We ran r2SCAN on a neutral O vacancy (next to 1 Sn and 1 Ti) in Ba2SnTiO6 (space group Amm2) (30-atom cell, from the pure elements) (remark: doubtful: it includes the strain energy of another functional's geometry) and found that its E_form is 4.5 eV.
We ran PBEsol on neutral interstitial C in Nb₅Te₄ (space group I4/m, No. 87) (27-atom host supercell, Te-rich regime) and found that its E_form is 1.7 eV.
When neutral antisite P on the Co sublattice in cobalt triphosphide (space group Im3̄, No. 204) (32-atom host supercell, Co-rich regime) is calculated with PET-OMat-S (machine-learned potential), the E_form is 3.8 eV.
We ran PBEsol on neutral interstitial B in B2 ruthenium aluminide (32-atom host supercell, Al-rich regime) and found that its E_form is 0.9 eV.
We ran PET-OMat-S (machine-learned potential) on neutral antisite Ga on the Al sublattice (site 2 of 2) in In₃GaAl₂N₆ (space group P3m1, No. 156) (vs. pure elements, 36 atoms/cell) and found that its E_form is 1.6 eV.
When a neutral Co vacancy (next to 4 Co, 4 Fe and 4 Pt) in Fe2Pt3Co3 (space group P-4m2) (32-atom cell, from the pure elements) is calculated with PBE, the E_form is 1.6 eV.
We ran PBE on neutral antisite Al on the Ga sublattice in GaAl₅ (space group C2/m, No. 12) (36-atom host supercell, Ga-rich regime) (remark: doubtful: it includes the strain energy of another functional's geometry) and found that its E_form is -0.2 eV.
We ran r2SCAN on neutral interstitial F in Zr₃Se₄Te₂ (space group P3m1, No. 156) (vs. pure elements, 36 atoms/cell) (remark: doubtful: it includes the strain energy of another functional's geometry) and found that its E_form is -2.4 eV.
We ran r2SCAN on a neutral Sn vacancy (next to 3 Ge and 1 Si) in Sn3Ge3Si4 (space group Cm) (30-atom cell, from the pure elements) (remark: doubtful: it includes the strain energy of another functional's geometry) and found that its E_form is 2.4 eV.
When a neutral Ir-on-Fe antisite in FeIrMn2 (space group Fm-3m) (32-atom cell, from the pure elements) is calculated with LAK (remark: doubtful: it includes the strain energy of another functional's geometry), the E_form is -1.4 eV.
When a neutral Al vacancy (next to 1 As and 3 Sb) in Al₃PAsSb (space group P3m1, No. 156) (vs. pure elements, 24 atoms/cell) is calculated with r2SCAN (remark: doubtful), the E_form is 2.4 eV.
We ran PBE on a neutral Hg vacancy in HgSnCO (space group R3m) (64-atom cell, from the pure elements) and found that its E_form is 2.1 eV.